First-principles data

Crystal	Symmetry	Functional	Result
Pd2ScO4	I4_1/a, tetragonal	r2SCAN	bare Drude plasma energy 3.11 eV; minimum unscreened plasma energy over polarizations 0.30 eV; αs (opaque sample) 68 %; luminous transmittance T_lum for a 10 nm thin film 70 %; hyperbolic spectral bandwidth Δ(ħω) 0.73 eV; average interband ε₂ between 800 and 2500 nm 2.6
Ba3Pd8Pt	R-3m, rhombohedral	r2SCAN	ρλ along the worst axis 56.0 ×10⁻¹⁶ Ω m²
VCrMnSi	F-43m, cubic	r2SCAN	Bader partial charge averaged over V sites 0.78 e; Bader partial charge averaged over Cr sites 0.22 e; Bader partial charge averaged over Mn sites -0.25 e; Bader partial charge averaged over Si sites -0.75 e
AgMg2AlSe4	I-42m	r2SCAN+rVV10	silver 4d occupation number per atom 9.9; centre of gravity of the occupied Ag 4d states with respect to the top of the valence band -2.58 eV; aluminum 3p occupation number per atom 1.7; selenium 4p occupation number per atom 5.1; centre of gravity of the occupied Se 4p states with respect to the top of the valence band -2.23 eV
SrAuIn5	P4/mmm, tetragonal	r2SCAN	bulk elastic modulus 49 GPa
LaMgCu4Al2	R-3m, rhombohedral	r2SCAN	ħω_p 5.19 eV; Fermi velocity vF (rms) 5.04 ×10⁵ m/s; ρ0 × λ 11.0 ×10⁻¹⁶ Ω m²; minimum plasma frequency 3.39 eV; maximum plasma frequency 5.88 eV; product of bulk resistivity and mean free path (ρ0λ) along the optimal axis 9.16 ×10⁻¹⁶ Ω m²
LaMg3Sb3	R-3, rhombohedral	r2SCAN+rVV10 shifted to the HSE06 gap	long-wavelength index of refraction 3.25; ε_inf 10.6; real part of the complex refractive index at 589 nm 4.53; birefringence Δn at long wavelengths 0.151; birefringence (λ = 589 nm) 0.120; direct optical absorption onset E_onset at 1 μm⁻¹ 1.78 eV
Ba3Mn2TiO9	P6_3/mmc, hexagonal	r2SCAN+U	energy above the convex hull 4 meV per atom; density ρ 6.22 g/cc
Ba3In4Bi4	Immm, orthorhombic	r2SCAN+rVV10	Bader partial charge averaged over Ba sites 1.27 e; Bader partial charge averaged over In sites 0.01 e; Bader partial charge averaged over Bi sites -0.96 e
TiRhIrGe	I-4m2, tetragonal	r2SCAN	real dielectric function ε1(633 nm) 17; imaginary permittivity ε″ at 633 nm 25
LiHoGe	P-62m, hexagonal	r2SCAN	imaginary part of the interband dielectric function at 0.5 eV 13; imaginary part of the interband dielectric function at 0.75 eV 8.2; imaginary part of the interband dielectric function at 1 eV 10; imaginary part of the interband dielectric function at 1.25 eV 13; imaginary part of the interband dielectric function at 1.5 eV 16; imaginary part of the interband dielectric function at 2 eV 22
FeRhGe	P4/nmm, tetragonal	r2SCAN	zz component of the Fe electric-field-gradient tensor in its principal axis system 4.88 ×10²¹ V/m²; Fe-site field-gradient asymmetry parameter 0.00; zz component of the Rh electric-field-gradient tensor in its principal axis system -2.55 ×10²¹ V/m²; Rh-site field-gradient asymmetry parameter 0.00; zz component of the Ge electric-field-gradient tensor in its principal axis system -2.97 ×10²¹ V/m²; Ge-site field-gradient asymmetry parameter 0.00
RaGaAlO4	P321, trigonal	r2SCAN	zz component of the Al electric-field-gradient tensor in its principal axis system 0.92 ×10²¹ V/m²; Al-site field-gradient asymmetry parameter 0.00; magnitude of e²qQ/h at the Al site 3.25 MHz; max. NQR freq. (Al) 0.976 MHz
Ni2In-type MnCoSi	P6_3/mmc, hexagonal	r2SCAN	manganese 3d occupation number per atom 5.7; centroid of the occupied Mn 3d PDOS (EF = 0) -3.09 eV; cobalt 3d occupation number per atom 8.0; centroid of the occupied Co 3d PDOS (EF = 0) -2.11 eV; silicon 3p occupation number per atom 3.2; centroid of the occupied Si 3p PDOS (EF = 0) -4.59 eV
Na3In3HfS8	R-3m, rhombohedral	r2SCAN shifted to the HSE06 gap	ordinary refractive index at 589 nm 2.64; refractive index along the c axis at 589 nm 2.36
HfTi2NiPd3As4	Pm, monoclinic	r2SCAN	ρλ along the worst axis 187 ×10⁻¹⁶ Ω m²
RaMnOsO6	C2	r2SCAN+U	magnetic moment per atom 0.00 μB per atom
Hg2GeSe	Pmn2_1, orthorhombic	r2SCAN+rVV10	ħω_p 4.01 eV; Fermi velocity vF (rms) 10.2 ×10⁵ m/s; ρ0 × λ 34.6 ×10⁻¹⁶ Ω m²; minimum plasma frequency 3.05 eV; maximum plasma frequency 4.61 eV; product of bulk resistivity and mean free path (ρ0λ) along the optimal axis 28.1 ×10⁻¹⁶ Ω m²
Co3Sn2Se2	R-3m	r2SCAN	stiffness matrix element C11 157 GPa; stiffness matrix element C12 73.8 GPa; stiffness matrix element C13 64.7 GPa; stiffness matrix element C33 208 GPa; stiffness matrix element C44 62.2 GPa; stiffness matrix element C14 -9.0 GPa
CsTlZnCl4	P21/m	r2SCAN shifted to the HSE06 gap with spin–orbit coupling	refractive index at 589 nm for light polarized along b 1.83; refractive index at 5° from [001] at a wavelength of 589 nm 1.87; refractive index (589 nm, nearly ⊥ bc plane) 1.88
Co4Rh3	I4/mmm, tetragonal	r2SCAN	average Bader volume per Co atom 10.8 Å³; average Bader volume per Rh atom 14.4 Å³
Ni3Mn3Te2O16	Cm	HSE06	calculated direct gap Eg^dir 1.81 eV; calculated Eg^SOC 1.38 eV
Mg3Ag2Bi	P4/mmm, tetragonal	r2SCAN	g(EF) 0.27 per eV per atom
La5Sn3As	P6_3/mcm, hexagonal	r2SCAN	ρλ along the worst axis 461 ×10⁻¹⁶ Ω m²